Calculated properties

1. Ca8Ir2In (C2, No. 5): r2SCAN cell volume per atom 31.5 Å^3/atom
2. TlCdF3 (R3c, No. 161): r2SCAN cell volume per atom 16.9 Å^3/atom
3. La3MgO (Pmmm, No. 47): r²SCAN+rVV10 cell volume per atom 27.1 Å^3/atom
4. CuCoS2 (P21/m, No. 11): r2SCAN cell volume per atom 16.0 Å^3/atom